* BST 50/50 in Pmm2, at 3 GPa: PBEsol first-shell Ba bond distance (max.) 2.836 Å, dilatation ΔV/V -1.876 %